Computed values

1. B4NiSc in I4/mmm, #139: r²SCAN mass density 4.35 g/cc, signed distance to the hull of all other phases (positive above) 74 meV per atom, cohesive energy of the solid 6.11 eV atom⁻¹, DOS at E_F 0.27 per eV per atom
2. CdS (cadmium sulfide) in C2/m, #12: r²SCAN+rVV10 mass density 4.64 g/cc, cohesive energy of the solid 2.94 eV atom⁻¹; vs expt.: CdS (phase not stated): cohesive energy = 132 kcal/mol (four-coordinate structure); CdS (wurtzite, zincblende): density = 4.82 g/cm³ (300 K)
3. AgCsS3Te in P2_1/c, #14: r²SCAN+rVV10 mass density 4.43 g/cc, signed distance to the hull of all other phases (positive above) -30 meV per atom, cohesive energy of the solid 3.15 eV atom⁻¹
4. Al15Hf7MgO40P in Pm, #6: r²SCAN0 mass density 5.55 g/cc
5. NiO6V3 in R-3, #148: r²SCAN mass density 5.23 g/cc, signed distance to the hull of all other phases (positive above) 27 meV per atom, cohesive energy of the solid 5.93 eV atom⁻¹, DOS at E_F 0.49 per eV per atom
6. GaMnPdRh in I-4m2, #119: r²SCAN mass density 9.85 g/cc, signed distance to the hull of all other phases (positive above) 7 meV per atom, cohesive energy of the solid 4.55 eV atom⁻¹, DOS at E_F 0.15 per eV per atom
7. Rh2BiSb in P21/m: r²SCAN+D4 mass density 11.49 g/cc, signed distance to the hull of all other phases (positive above) 8 meV per atom, DOS at E_F 0.47 per eV per atom
8. Cs5Ge3 in Amm2, #38: r²SCAN mass density 2.95 g/cc, cohesive energy of the solid 2.03 eV atom⁻¹, DOS at E_F 0.39 per eV per atom
9. τ7-Al3Fe2Si3: r²SCAN mass density 4.43 g/cc, signed distance to the hull of all other phases (positive above) 15 meV per atom, cohesive energy of the solid 4.48 eV atom⁻¹, DOS at E_F 0.24 per eV per atom
10. AuC2Nb2STa in R3m, #160: r²SCAN mass density 10.38 g/cc, signed distance to the hull of all other phases (positive above) 65 meV per atom, cohesive energy of the solid 6.75 eV atom⁻¹, DOS at E_F 0.48 per eV per atom
11. TiTa3Ni2 in Fmm2: r²SCAN mass density 12.88 g/cc, cohesive energy of the solid 6.56 eV atom⁻¹, DOS at E_F 1.023 per eV per atom
12. La4Ir9B2 in P-3m1: r²SCAN+rVV10 mass density 15.10 g/cc, signed distance to the hull of all other phases (positive above) 25 meV per atom, cohesive energy of the solid 7.26 eV atom⁻¹, DOS at E_F 0.70 per eV per atom
13. O13Y2Zr5 in P1, #1: r²SCAN mass density 5.79 g/cc, signed distance to the hull of all other phases (positive above) 47 meV per atom, cohesive energy of the solid 7.44 eV atom⁻¹
14. GeMg2MnO6 in R-3, #148: r²SCAN+U mass density 4.67 g/cc, signed distance to the hull of all other phases (positive above) 5 meV per atom
15. NiSi in Cmcm: r²SCAN mass density 5.92 g/cc, cohesive energy of the solid 4.95 eV atom⁻¹, DOS at E_F 0.351 per eV per atom; vs expt.: NiSi (Pnma): density = 5.99 g/cm³
16. SrCa3Hf4O12 in R3c: r²SCAN mass density 7.01 g/cc, signed distance to the hull of all other phases (positive above) 24 meV per atom, cohesive energy of the solid 7.01 eV atom⁻¹